compound, space group, theory, remark, compression modulus [GPa]
In2Ga2As3Sb, "Cmm2, #35", PET-OMat-S (machine-learned potential), -, 49
LaYCu2O2Te2, "P4mm, #99", MACE-MPA-0 (machine-learned potential), -, 73
PbHg2ZnS4, "Pmm2, #25", PET-MAD-S 1.6+D3(BJ) (machine-learned potential), doubtful: it relaxed to a cell whose proportions differ from the given one's by over 8%, 39
SrAg2S2, "P-3m1, #164", PET-OMat-S (machine-learned potential), -, 56